DFT results

| crystal | space group | theory | result |
|---|---|---|---|
| triclinic FrNpF6 | P-1, triclinic | r2SCAN+U | magnetisation 0.14 T |
| inverse Heusler Mn2RhGa | F-43m, cubic | r2SCAN meta-GGA | magnetisation 0.14 T; spin polarisation at Fermi level -4 % |
| Co2Pt7 | Fmmm | r2SCAN meta-GGA | magnetisation 0.58 T; spin polarisation at Fermi level -28 % |
| Mn2NiPd5 | I4/mmm | r2SCAN meta-GGA | magnetisation 1.07 T; spin polarisation at Fermi level -60 % |
| orthorhombic La3HfN4 | Pmn2_1, orthorhombic | r2SCAN meta-GGA | magnetisation 0.059 T; spin polarisation at Fermi level 26 % |
| tetragonal VNi12Ga3 | P4/mmm, tetragonal | r2SCAN meta-GGA | magnetisation 0.13 T; spin polarisation at Fermi level -66 % |
| monoclinic GeV2I6 | C2/m, monoclinic | r2SCAN+U+rVV10 | magnetisation 0.23 T |
| tetragonal RhPt9In2 | P4/mmm, tetragonal | r2SCAN meta-GGA | magnetisation 0.16 T; spin polarisation at Fermi level -10 % |